La2TaSbO8 [Cm], (010) biaxial strain, ε = +1% by PET-OMAD-S+D3(BJ) (machine-learned potential) -> energy relative to the unstrained cell 1.683 meV/atom, mean in-plane stress, positive in tension 1.841 GPa